Calculated properties

compound & symmetry & functional & ΔE$_{f}$ [eV per atom] \\
\hline
Tl2PtTiSe4 & I4/mcm & r2SCAN+rVV10 & -0.7 \\
Tl$_{3}$PO$_{4}$ & P$\bar{3}$ & r2SCAN+rVV10 & -1.7 \\
Sn$_{3}$O$_{4}$ & P2$_{1}$/c & r²SCAN & -1.6 \\
LiGaTiS$_{4}$ & I$\bar{4}$ & r²SCAN & -1.2 \\
LiAl(CN$_{2}$)$_{2}$ & C2/m & r2SCAN+rVV10 & -0.7 \\
HgReO4 & P21/c & r2SCAN+rVV10 & -1.4 \\
BiThO3(IO3) & Pbca & r2SCAN+D4 & -2.0 \\
Ba3Ga3NbSi2O14 & P321 & r²SCAN & -2.9 \\